Simulation summary

At the BEEF-vdW level, the (010) surface plane of Y₂ZnSn [P2₁/m] (film 4.2 angstroms in thickness) shows a vacuum work function of 3.32 eV.
According to r²SCAN+rVV10, an ultrathin sheet of Zr₃NbS₈ [R-3m] (2L) has a vacuum work function of 5.51 eV.
According to r²SCAN+SOC, the (11-20) surface of YSc2Pd4Zn [R-3m] (4.6 Å film) has a vacuum work function of 3.43 eV.
At the LDA level, the (010) surface plane of Pd₂In [Pnma] (film 10.4 angstroms in thickness) shows a vacuum work function of 4.88 eV.
According to r2SCAN, the (100) surface plane of HfCu₄Zn₄ [I4/mmm] (film 12.6 angstroms in thickness) has a vacuum work function of 4.72 eV.
At the PBEsol level, the (110) surface plane of ZrRuFeSn [F-43m] (film 6.7 angstroms in thickness) (remark: doubtful) shows a vacuum work function of 4.32 eV.
According to PBEsol, the (100) surface plane of Ca₈Ga₂Si [C2/m] (film 8.5 angstroms in thickness) has a vacuum work function of 2.81 eV.
At the r²SCAN+rVV10 level, the (010) surface plane of Ca₃Zn₂Si₄ [C2/m] (film 4.1 angstroms in thickness) shows a vacuum work function of 3.75 eV.